Computed values

Q: What does r2SCAN give for monoclinic Pt2GaGe (space group P21/c, no. 14)?
A: The ΔH_f is -0.62 eV atom⁻¹.

Q: What does r2SCAN give for tetragonal Cs2La2Ti3O10 (space group I4/mmm, no. 139)?
A: The ΔH_f is -3.28 eV atom⁻¹.

Q: What does r2SCAN give for trigonal Co3NiAl2Si4 (space group P3m1, no. 156)?
A: The ΔH_f is -0.47 eV atom⁻¹.

Q: What does r2SCAN give for orthorhombic CsSc3O5 (space group Pmmm, no. 47)?
A: The ΔH_f is -3.40 eV atom⁻¹.

Task: estimate the r2SCAN+rVV10 result for orthorhombic Gd3NTe3 (space group Cmce, no. 64).
Answer: ΔH_f -1.71 eV atom⁻¹

Q: What does r2SCANh give for triclinic PbCu16In8B7Se31Cl (space group P1, no. 1)?
A: The ΔH_f is -0.41 eV atom⁻¹.

Task: estimate the PBE0 result for monoclinic MgV2O6 (space group C2/m, no. 12).
Answer: ΔH_f -2.55 eV atom⁻¹
In the lab, it shows a formation enthalpy of -526.19 kcal/mol (298 K).

Q: What does r2SCAN give for rhombohedral Na3LiGa3Ge3O12(OH) (space group R3c, no. 161)?
A: The ΔH_f is -1.93 eV atom⁻¹.

Q: What does r2SCAN+rVV10 give for tetragonal Y2NiSb2 (space group I-42d, no. 122)?
A: The ΔH_f is -1.14 eV atom⁻¹.

Task: estimate the r2SCAN+rVV10 result for monoclinic GaAl3Sb2As2 (space group C2, no. 5).
Answer: ΔH_f -0.38 eV atom⁻¹

Q: What does HSE06 give for KSbS2 (space group C2/c)?
A: The ΔH_f is -0.80 eV atom⁻¹.

Q: What does r2SCAN+rVV10 give for tetragonal Ba3Mg4Ir4 (space group I4/mmm, no. 139)?
A: The ΔH_f is -0.24 eV atom⁻¹.